Calculated properties

At the r2SCAN meta-GGA level, InMgNO in Pmc2_1 shows a cell volume per atom of 14 Å3/atom.